{"compound": "reaction NiCpN* → NiN* + (Cp)* on Al-terminated Ni2Al3(10-11)", "method": "harmonic transition-state theory on RPBE//rev-vdW-DF2", "remark": "the surface itself rearranges; only an estimate, as no saddle converged; further bonds break past the saddle", "log10 k_fwd (s⁻¹) at 200 °C": 2.4, "log10 k_fwd (s⁻¹) at 300 °C": 4.2, "log10 k_fwd (s⁻¹) at 400 °C": 5.5, "log10 of the reverse rate coefficient in s⁻¹ per surface site at 300 °C, for unit coverages of the reacting species": 10.4}